Ge/Si heterojunction, strained to Si0.78125Ge0.21875 (001)
functional: HSE06 with spin–orbit coupling
CBO (second layer − the first layer): -0.531 eV
VBO (first layer − the second layer): 0.941 eV
computed Eg(first layer): 0.570 eV
computed Eg(second layer): 0.979 eV
experiment: the interface of Si with Ge: conduction band offset 0.05 eV (in size, (001) face, Ge deposited by CVD on (001) Si, probably not pseudomorphic, reverse-bias capacitance), valence band offset 0.83 eV (in size, film, Ge pseudomorphically strained on Si, X-ray photoelectron spectroscopy)

In0.5Al0.0625Ga0.4375As/Al0.75In0.25As heterojunction, strained to InP (001)
functional: HSE06 with spin–orbit coupling
CBO (second layer − the first layer): 0.735 eV
VBO (first layer − the second layer): 0.276 eV
computed Eg(first layer): 0.742 eV
computed Eg(second layer): 1.75 eV

InP0.6875As0.3125/Al0.625In0.375As heterojunction, strained to InP (001)
functional: HSE06 with spin–orbit coupling
CBO (second layer − the first layer): 0.553 eV
VBO (first layer − the second layer): 0.0379 eV
computed Eg(first layer): 1.02 eV
computed Eg(second layer): 1.61 eV

CdTe/Mg0.625Zn0.375Te heterojunction, strained to CdTe (110)
functional: HSE06 with spin–orbit coupling
CBO (second layer − the first layer): 0.538 eV
VBO (first layer − the second layer): 0.308 eV
computed Eg(first layer): 1.27 eV
computed Eg(second layer): 2.11 eV

Ge0.75Si0.25/Ge0.09375Si0.90625 heterojunction, strained to Si0.75Ge0.25 (001)
functional: HSE06 with spin–orbit coupling
CBO (second layer − the first layer): -0.356 eV
VBO (first layer − the second layer): 0.614 eV
computed Eg(first layer): 0.728 eV
computed Eg(second layer): 0.986 eV

GaSb/GaSb0.5625As0.4375 heterojunction, strained to GaSb0.5625As0.4375 (001)
functional: HSE06 with spin–orbit coupling
CBO (second layer − the first layer): -0.384 eV
VBO (first layer − the second layer): 0.393 eV
computed Eg(first layer): 0.666 eV
computed Eg(second layer): 0.675 eV

GaSb0.8125As0.1875/Al0.4375In0.5625As heterojunction, strained to In0.375Ga0.625As (001)
functional: HSE06 with spin–orbit coupling
CBO (second layer − the first layer): -0.324 eV
VBO (first layer − the second layer): 0.965 eV
computed Eg(first layer): 0.679 eV
computed Eg(second layer): 1.32 eV

AlAs/GaAs heterojunction, strained to GaAs (001)
functional: HSE06 with spin–orbit coupling
CBO (second layer − the first layer): -0.0791 eV
VBO (first layer − the second layer): -0.587 eV
computed Eg(first layer): 1.97 eV
computed Eg(second layer): 1.30 eV
experiment: the interface of GaAs with AlAs: conduction band offset 0.29 eV (AlAs's edge is the higher, 300 K), valence band offset 0.5 eV (in size)

Hg0.625Zn0.375S0.8125Te0.1875/Zn0.8125Cd0.1875Se on Zn0.0625Cd0.9375S(001)
functional: HSE06 with spin–orbit coupling
CBO (second layer − the first layer): 0.925 eV
VBO (first layer − the second layer): 0.160 eV
computed Eg(first layer): 0.883 eV
computed Eg(second layer): 1.97 eV

In0.25Ga0.75As0.75Sb0.25/Al0.625Ga0.375As0.4375Sb0.5625 on InP(001)
functional: HSE06 with spin–orbit coupling
CBO (second layer − the first layer): 0.844 eV
VBO (first layer − the second layer): 0.109 eV
computed Eg(first layer): 0.534 eV
computed Eg(second layer): 1.49 eV

β-Ga2O3/β-AlGaO3 heterojunction, strained to β-Al0.5In0.25Ga1.25O3 (010)
functional: a dielectric-dependent hybrid with spin–orbit coupling
CBO (second layer − the first layer): 1.04 eV
computed Eg(first layer): 4.99 eV
computed Eg(second layer): 6.06 eV

In0.625Ga0.375As0.8125P0.1875/In0.4375Al0.5625As0.75P0.25 on InP(001)
functional: HSE06 with spin–orbit coupling
CBO (second layer − the first layer): 0.680 eV
VBO (first layer − the second layer): 0.264 eV
computed Eg(first layer): 0.725 eV
computed Eg(second layer): 1.67 eV